Q: What does TM give for InNY2 (Cmcm)?
A: The theoretical band gap is 0.0 eV.

Task: estimate the HSE06 result for the CoFe2Mn(11-20) surface (P-6m2) (4.9 Å thick layer).
Answer: theoretical band gap 0.0 eV

Task: estimate the r²SCAN result for SrTa2O6 (P-31m).
Answer: theoretical band gap 4.9 eV
In experiments on SrTa2O6 (orthorhombic, Pnma), the band gap is 4.4 eV.

Q: What does PBEsol give for O6SnWZn (P-31c)?
A: The theoretical band gap is 2.3 eV.